First-principles data

transition-state theory on optB88-vdW//r2SCAN+rVV10 (no better than guessing on published processes) gives the initial uptake of dichlorobis(cyclopentadienyl)hafnium with no inhibitor on bare Ru(0001) as against amorphous HfO2 with 6.7 × 10¹⁴ OH/cm² (precursor gas at 10 Pa) (remark: r2SCAN+rVV10 missed its lab check on sticking probabilities; first steps on ideal surfaces, not a film's selectivity; one patch of a glass that a learned potential made; this approach missed its lab check on selectivity; uptake on Ru(0001) may be too high) a log10(R_Ru(0001)/R_HfO2) for uptake at 150 °C of 0.0, a log10(R_Ru(0001)/R_HfO2) for uptake at 250 °C of 0.0 and a log10(R_Ru(0001)/R_HfO2) for uptake at 350 °C of 0.1.